DFT results

Calculations on GaBP2 (P-4m2) with r²SCAN+D3(BJ) (remark: without LO-TO splitting) yield a highest phonon wavenumber at q = 0 (without LO–TO splitting) of 687 cm-1.
With DFT (PBEsol), we obtain for MoWSeTe₃ (P3m1, No. 156) ((0001) plane strained biaxially by -0.8%) a computed min. direct gap of 0.787 eV.
Calculations on a sheet of WSSe (-1.2% biaxial strain in its plane) with DFT (PBEsol) yield a lowest q = 0 optical phonon frequency ν_opt (minus sign if imaginary) of 203.3 cm-1.
Calculations on ordered Hf₀.₅Zr₀.₅O₂ (P4̄m2, No. 115) with DFT (PBE) (remark: doubtful) yield a static k value of 138. Experiment gives Hf0.5Zr0.5O2 (alloy, mixed orthorhombic/tetragonal) a static permittivity of 36 (298 K, 10 nm ALD film, oxygen-rich (10 s ozone dose), 1 kHz, zero bias, small-signal capacitance).
With PBE+D2, we obtain for Sc2Ge2Se5 (P-3m1) an effective mass of electrons of 0.24 m0.
Calculations on the Mn-Fe-Co compound MnFe₆Co (P4/mmm, No. 123) (P4/mmm-ordered, unlike-pair fraction 100%) with r²SCAN+rVV10 yield a DOS within ~0.4 eV of E_F of 0.664 states/eV per atom, a spin polarization P close to the Fermi level of -51.01 % and a maximum spin magnetic moment on a single atom of 3.364 μB.
Calculations on ordered ZnS₀.₅Se₀.₅ (P4̄m2, No. 115) ((001) plane strained biaxially by +1%) with Stillinger-Weber (force field) yield an atomic volume of 22 Å³/atom.
With rev-vdW-DF2, we obtain for γ-germanium telluride ((001) plane strained biaxially by -1%) a strain energy of 1.969 meV per atom and an average of the two in-plane principal stresses (tension taken as positive) of -1.140 GPa.
Calculations on SnC2O6 (C222) (at 2.5 GPa) with DFT (PBE) yield a computed energy gap of 1.7 eV.
Calculations on Si4C3Ge (Pm) (+2% biaxial strain in the (001) plane) with DFT (PBEsol) yield a cell parameter a of 5.516 angstrom, a b of 3.250 angstrom, a cell parameter along the c axis of 5.718 angstrom, a theoretical density of 3.580 g/cm^3, a mean distance to the closest neighbouring atom of 1.967 angstrom and a shortest center-to-vertex distance in the Si coordination polyhedron of 1.865 angstrom.
Calculations on ordered Mg₀.₂₅Zn₀.₇₅O (P3m1, No. 156) (+2% [0001] uniaxial strain) with DFT (PBEsol) (remark: doubtful: the differences between the cells may be largely numerical noise or rounding) yield an effective mass of electrons of 0.19 m0.
With AM05, we obtain for copper aluminum ditelluride (P3m1, No. 156) ((0001) plane strained biaxially by -2%) a lowest q = 0 optical phonon frequency ν_opt (minus sign if imaginary) of 36.45 cm-1.